DFT results

formula & space group & theory & result \\
\hline
rhombohedral Pu3 Rb4 Se8 Th1 & R-3m & r2SCAN+rVV10 & μ_Th 0.04 Bohr magnetons; μ_Pu 5.05 Bohr magnetons \\
trigonal Cl9 Li2 Np1 Rb3 & P-3m1 & r2SCAN+U & μ_Np 2.86 Bohr magnetons \\
tetragonal Cr1 Ir8 & I4/mmm & r2SCAN & μ_Cr 2.04 Bohr magnetons \\
cubic Ni6 Sn1 Y12 & Im-3 & r2SCAN & μ_Ni 0.08 Bohr magnetons \\
orthorhombic Fe1 Ge1 Mn1 & Pnma & r2SCAN & μ_Mn 3.37 Bohr magnetons; μ_Fe 2.30 Bohr magnetons; μ_Ge -0.13 Bohr magnetons \\
monoclinic Br6 K2 Nb1 & P2_1/c & r2SCAN+rVV10 & μ_Nb 0.69 Bohr magnetons \\
trigonal Cl6 Pu1 Rb1 Tl1 & P-31c & r2SCAN+rVV10 & μ_Pu 3.86 Bohr magnetons \\
cubic Co4 Hf1 Mo1 & F-43m & r2SCAN & μ_Hf -0.14 Bohr magnetons; μ_Mo 1.05 Bohr magnetons; μ_Co 1.76 Bohr magnetons \\